the gas-phase addition MoO2Cl2 + N2H4 → MoO(NH2NH)(OH)Cl2
functional: r2SCAN-D4//ωB97X-D3(BJ)
remark: not checked against measurements
reaction enthalpy at 298 K: -38.6 kJ/mol

reaction Ni(Me-amd)* → Ni* + Me-amd* on Al/Ni-terminated NiAl(110) precovered with 4.3 CN per nm², 0.94 nm² cell, Me-amd: N,N'-dimethylacetamidinate
functional: r2SCAN+rVV10//rev-vdW-DF2
remark: this method puts whole depositions too far uphill; the surface itself rearranges; the layer rearranges into a higher form than its reference, and a lower one may exist; the search may have missed a lower arrangement of the layer
reaction energy (each species adsorbed separately): -0.61 eV

Ta2N (space group P-31m), Sn on N's site, the lowest of the inequivalent sites
functional: PBEsol on r2SCAN geometries
remark: not checked against measurements
solution energy (against bulk Sn and N2): 10.38 eV

Si(100)-(2×1):OH,H with one OH and one H per dimer and the OH groups aligned along one side of the row, reaction O-H* + O-Si(SiCl3)Cl2* → (O)2Si(SiCl3)Cl* + HCl (later ligand exchange; following O-H* + Si2Cl6 → O-Si(SiCl3)Cl2* + HCl; the grafted Si is bonded to one O of the surface; SiCl3 = trichlorosilyl), in-plane supercell area 1.18 nm²
functional: rev-vdW-DF2//r2SCAN+rVV10
remark: not checked against measurements
reaction energy (to the separated products, at the best site found): 0.45 eV

wurtzite GaN with Zn on 12.5% of the cation sites and Si on 12.5% of the cation sites, stress-free, one quasi-random Ga36Zn6Si6N48 cell, single domain
functional: HSE
remark: the same calculation in r2SCAN+rVV10 missed its lab check
piezoelectric constant d33: 2.5 pm/V
piezoelectric constant d31: -1.3 pm/V
piezoelectric constant d15: -2.9 pm/V
piezoelectric constant d33,f of a clamped film (along c): 1.80 pm/V

gas-phase conversion of Pt(CH2CHCH2)2 to Pt(CH2CHCH2)Cl via protonolysis by HCl with release of CH3CHCH2
functional: ωB97M-V//ωB97X-D3(BJ)
remark: this method missed its lab check on activation energies; a lower saddle may exist
activation enthalpy at 298 K (from separated reactants, singlet path): 75.7 kJ/mol

reaction CF3C(O)2CHC(CF3)O* → hfac* + O* on Ir(111), hfac: hexafluoroacetylacetonate
functional: harmonic transition-state theory on optB88-vdW//rev-vdW-DF2
remark: the same calculation in rev-vdW-DF2 missed its lab check on barriers
log10 of the forward rate constant in s⁻¹ (200 °C): 5.5
log10 of the forward rate constant in s⁻¹ (300 °C): 6.8
log10 of the forward rate constant in s⁻¹ (400 °C): 7.7
log10 of the backward rate constant in s⁻¹ (300 °C, per site at unit coverages): 5.3

underdense amorphous InGaZnO4 of density 5.53 g/cm³, O atom (bonded to 1 In and 2 Ga; 3.07 Å from the defect) (the higher in shift of 2 such) at an O vacancy (charge 0; the missing O was bonded to 1 Ga and 2 Zn; nearest metals Ga at 1.4 Å, Zn at 1.8 Å, Ga at 2.9 Å, Zn at 3.1 Å and Ga at 3.8 Å)
functional: r²SCAN
remark: not checked against measurements; a learned potential made the glass; with the core hole its sign may differ
initial-state O 1s binding-energy shift (relative to its element's mean in the defect-free film): 0.06 eV
initial-state O 1s binding-energy shift (relative to the same atom without the defect): -0.41 eV

*PF2O → *PF2 + *O over Pt(111)
functional: rev-vdW-DF2
remark: this method missed its lab check
activation barrier from the adsorbed reactant: 2.05 eV

MoCl5* on CH3-precovered Mo(110), 7.1 CH3 nm⁻², slab cell with a surface area of 1.12 nm²
functional: optB88-vdW//rev-vdW-DF2
remark: the same calculation in rev-vdW-DF2 missed its lab check on clean surfaces; the layer rearranges into a higher form than its reference, and a lower one may exist; an adsorbed state may be short-lived; it may split as it lands
change in adsorption energy from the clean surface (positive if weaker): 4.19 eV

bare monoclinic ZrO2(-111), surface Zr atom (bonded to 6 O, and to Cl of the adsorbate; 1.4 Å below the adsorbate-free surface's top heavy atom; one of 4 alike) beside the adsorbed product of the step HfCl3* → HfCl2* + Cl* (earlier: HfCl4 dissociates at its bond to Cl), coverage 0.75 per nm²
functional: r2SCAN ΔSCF on r2SCAN+rVV10 geometries
remark: its lab check passed, but had no case like this; the product may have lower forms; less sure for a transition metal in a compound
core-level Zr 3d5/2 binding-energy shift (relative to the substrate's own line): 0.18 eV
initial-state part of the Zr 3d5/2 shift (relative to the substrate's own line): 0.17 eV
final-state (screening) part of the Zr 3d5/2 shift (relative to the substrate's own line): 0.01 eV

the gas-phase ion-pair formation e⁻ + ZrCp(NH2) → Zr(NH2)⁺ + Cp⁻ + e⁻
functional: ωB97M-V//ωB97X-D3(BJ)
remark: not checked against measurements
thermochemical threshold energy at 0 K: 8.73 eV

copper dialuminide (space group I4/mcm), Hf diffusion by exchange with a vacancy, substituting for Al, as a complex with a vacant Al site
functional: r²SCAN
Bader charge of Hf (at the transition state): 1.27 e
magnetic moment of Hf (at the transition state): 0.0 μB
relaxation volume (at the transition state): -0.1 Å³
shortest Hf-Cu distance (at the transition state): 2.54 Å
shortest Hf-Al distance (at the transition state): 2.84 Å

V_O–NH complex near the a-SiO2/a-InGaZnO4 interface (model 2), z = 0.5 Å into amorphous InGaZnO4, with z = 0 at interface 1
functional: TASK
remark: one site in one model; a metastable level in HSE06; the glass itself may hold the carrier; the passivant doesn't stay bonded at the defect; includes a wider rearrangement of the stack; the same calculation in HSE06 missed its lab check
transition level above valence band of amorphous InGaZnO4 (+3/+2): 0.18 eV

O at an interstitial site in amorphous In-Zn oxide (In:Zn = 5:1 at. ratio), at a site where it rests at charge 0 as a peroxide ion, with O bonded to Zn at 1.98 Å, Zn at 2.05 Å, In at 2.22 Å, and O bonded to Zn at 2.01 Å, In at 2.42 Å, In at 2.44 Å, Fermi level at the conduction band minimum, against ½O2
functional: HISS
remark: a learned potential made the glass; not checked against measurements, and a related check on crystals missed; one site in one model; includes a lasting rearrangement of the glass
formation energy (charge -2): -1.01 eV

indium gallium oxide (amorphous, 1 In per 1 Ga), O atom (bonded to 1 In and 2 Ga; 3.44 Å from the defect) at interstitial H (charge -1; as a hydroxyl; nearest metals Ga at 2.5 Å, In at 2.7 Å, Ga at 2.8 Å, In at 3.1 Å and Ga at 3.3 Å)
functional: r²SCAN
remark: such values missed their lab check; a learned potential made the glass; it may ionize in a larger cell; metals trap two of the electrons, and in HSE06 such forms are almost never as stable as charge +1; includes a lasting rearrangement of the glass
quadrupole coupling C_Q of ¹⁷O: 4.89 MHz
field-gradient asymmetry η: 0.38